Calculated properties

compound & symmetry & system & method & remark & result \\
\hline
indium gallium zinc oxide & P2/m & (N$_{\mathrm{O}}$–F$_{\mathrm{i}}$) defect complex, ordered alloy structure & PBE0 & N_O–F_i(+1) can rearrange into a lower defect; the host may rearrange around N_O–F_i(+1); N_O–F_i can rearrange into a lower defect; the host may rearrange around N_O(+2); F_i can rearrange into a lower defect & binding energy (positive if they attract) (N_O(+2) + F_i(-1) → N_O–F_i(+1)) 2.36 eV \\
sinoite (disilicon dinitride oxide) & - & (v$_{\mathrm{O}}$–H$_{\mathrm{i}}$) defect complex & HSE06 & v_O–H_i(+3) is lower with its parts further apart; shallow levels aren't counted & highest stable charge 3 e \\